Computed values

Within GGA-PBEsol, a sheet of HfPt3S3Te4Se is found to have an average nearest-neighbour interatomic distance of 2.504 Å, a geometric thickness (center to center of the outermost atoms) of 3.229 Å, a unit-cell parameter a of 3.720 Å, a b lattice parameter of 12.79 Å, an average distance d$_{avg}$ from Se to the 3 nearest atoms of 2.520 Å and an average distance d$_{avg}$ from Te to the 3 nearest atoms of 2.724 Å.
The (110) face of antifluorite K$_2$O (4.5-Å-thick slab) was studied in r²SCAN, where its average nearest-neighbour interatomic distance equals 2.560 Å, its vertical distance between the film's topmost and bottommost nuclei equals 2.368 Å and its minimum distance between any two atoms equals 2.560 Å.
Within GGA-PBE, the (001) face of anti-rutile Ti$_2$N (9.1-Å-thick slab) is found to have an average nearest-neighbour interatomic distance of 2.019 Å, a vertical distance between the film's topmost and bottommost nuclei of 7.497 Å and a minimum distance between any two atoms of 1.913 Å.
Within r²SCAN, the (110) surface of B2 MgSc (Pm-3m) (15.1 Å film) is found to have an average nearest-neighbour interatomic distance of 3.089 Å, a vertical distance between the film's topmost and bottommost nuclei of 13.01 Å and a minimum distance between any two atoms of 3.045 Å.
Within GGA-PBE, the (100) face of RhCuAl$_4$ (I422, tetragonal) (12.1-Å-thick slab) is found to have an average nearest-neighbour interatomic distance of 2.514 Å, a vertical distance between the film's topmost and bottommost nuclei of 10.55 Å and a minimum distance between any two atoms of 2.464 Å.
Within GGA-PBEsol, the (100) face of Ga$_2$AlP$_3$ (I$\bar{4}$m2, tetragonal) (5.8-Å-thick slab) is found to have an average nearest-neighbour interatomic distance of 2.338 Å, a vertical distance between the film's topmost and bottommost nuclei of 4.280 Å and a minimum distance between any two atoms of 2.320 Å.
Within GGA-PBEsol, the (001) surface of RuO2 (P42/mnm) (4.6 Å film) is found to have an average nearest-neighbour interatomic distance of 1.864 Å, a vertical distance between the film's topmost and bottommost nuclei of 2.947 Å and a minimum distance between any two atoms of 1.843 Å.
The (001) surface of RbBSe3 (P21/c) (11.9 Å film) was studied in r²SCAN, where its average nearest-neighbour interatomic distance equals 2.322 Å, its vertical distance between the film's topmost and bottommost nuclei equals 11.88 Å and its minimum distance between any two atoms equals 1.870 Å.
Within GGA-PBEsol, the (001) face of Ti$_2$NbCN$_2$ (Immm, orthorhombic) (13.7-Å-thick slab) is found to have an average nearest-neighbour interatomic distance of 2.093 Å, a vertical distance between the film's topmost and bottommost nuclei of 12.11 Å and a minimum distance between any two atoms of 2.016 Å.
Within GGA-PBE, the (110) face of TiVSi$_4$ (F222, orthorhombic) (4.1-Å-thick slab) is found to have an average nearest-neighbour interatomic distance of 2.497 Å, a vertical distance between the film's topmost and bottommost nuclei of 2.350 Å and a minimum distance between any two atoms of 2.445 Å.
The (100) face of ordered SrCaSi$_{0.5}$Ge$_{0.5}$ (Pmn2$_1$, orthorhombic) (4.9-Å-thick slab) was studied in GGA-PBEsol, where its average nearest-neighbour interatomic distance equals 2.933 Å, its vertical distance between the film's topmost and bottommost nuclei equals 3.019 Å and its minimum distance between any two atoms equals 2.877 Å.
Within GGA-PBEsol, the (11$\bar{2}$0) face of ZnAl$_3$C$_3$ (R3m, rhombohedral) (5.1-Å-thick slab) is found to have an average nearest-neighbour interatomic distance of 1.892 Å, a vertical distance between the film's topmost and bottommost nuclei of 3.582 Å and a minimum distance between any two atoms of 1.613 Å.
Within GGA-PBEsol, the (001) face of Ni$_2$Cu$_3$ (C2/m, monoclinic) (10.6-Å-thick slab) is found to have an average nearest-neighbour interatomic distance of 2.416 Å, a vertical distance between the film's topmost and bottommost nuclei of 9.320 Å and a minimum distance between any two atoms of 2.387 Å.
Within GGA-PBE, the (010) face of FeB$_4$ (Pnnm, orthorhombic) (5.3-Å-thick slab) (remark: doubtful) is found to have an average nearest-neighbour interatomic distance of 1.733 Å, a vertical distance between the film's topmost and bottommost nuclei of 4.651 Å and a minimum distance between any two atoms of 1.616 Å.
Within LDA, the (010) face of CoNiAlAs (Pmc2$_1$, orthorhombic) (17.1-Å-thick slab) is found to have an average nearest-neighbour interatomic distance of 2.294 Å, a vertical distance between the film's topmost and bottommost nuclei of 15.88 Å and a minimum distance between any two atoms of 2.229 Å.
The (100) surface of θ-Al2O3 (C2/m) (11.5 Å film) was studied in GGA-PBEsol, where its average nearest-neighbour interatomic distance equals 1.798 Å, its vertical distance between the film's topmost and bottommost nuclei equals 9.658 Å and its minimum distance between any two atoms equals 1.762 Å.
Within LDA, the (010) face of PtPdSe$_2$S$_2$ (P2$_1$/c, monoclinic) (8.3-Å-thick slab) is found to have an average nearest-neighbour interatomic distance of 2.296 Å, a vertical distance between the film's topmost and bottommost nuclei of 6.778 Å and a minimum distance between any two atoms of 2.130 Å.
Within GGA-PBEsol, the (100) surface of MnP (Pnma) (7.7 Å film) is found to have an average nearest-neighbour interatomic distance of 2.264 Å, a vertical distance between the film's topmost and bottommost nuclei of 7.013 Å and a minimum distance between any two atoms of 2.257 Å.
Within GGA-PBE, the (11$\bar{2}$0) face of ordered In$_{0.2}$Ga$_{0.4}$Al$_{0.4}$As (R3m, rhombohedral) (8.2-Å-thick slab) is found to have an average nearest-neighbour interatomic distance of 2.485 Å, a vertical distance between the film's topmost and bottommost nuclei of 7.228 Å and a minimum distance between any two atoms of 2.450 Å.
Within PBE+D3(BJ), an atomically thin sheet of NbSnS$_2$Se$_2$ (Pm, monoclinic) (3L) is found to have an average nearest-neighbour interatomic distance of 2.527 Å, a geometric thickness (center to center of the outermost atoms) of 14.64 Å and an average interlayer spacing of 5.811 Å.
A free-standing 2D crystal of Sb2SSeTe (P2_1/m, monoclinic) (number of layers: 1) was studied in PBE+D3(BJ), where its average nearest-neighbour interatomic distance equals 2.754 Å, its geometric thickness (center to center of the outermost atoms) equals 7.374 Å, its unit-cell parameter a equals 4.042 Å and its b lattice parameter equals 6.980 Å.
The (10$\bar{1}$0) face of CdI2-type PdTe$_2$ (3.5-Å-thick slab) was studied in GGA-PBEsol, where its average nearest-neighbour interatomic distance equals 2.617 Å, its vertical distance between the film's topmost and bottommost nuclei equals 1.705 Å and its minimum distance between any two atoms equals 2.617 Å.
Within LDA, the (10-10) surface of PtCuSn2 (P-3m1) (14.1 Å film) is found to have an average nearest-neighbour interatomic distance of 2.611 Å, a vertical distance between the film's topmost and bottommost nuclei of 12.74 Å and a minimum distance between any two atoms of 2.560 Å.
The (10$\bar{1}$0) face of Na$_2$MgSn (P6$_3$/mmc, hexagonal) (8.7-Å-thick slab) was studied in GGA-PBEsol, where its average nearest-neighbour interatomic distance equals 2.967 Å, its vertical distance between the film's topmost and bottommost nuclei equals 7.442 Å and its minimum distance between any two atoms equals 2.781 Å.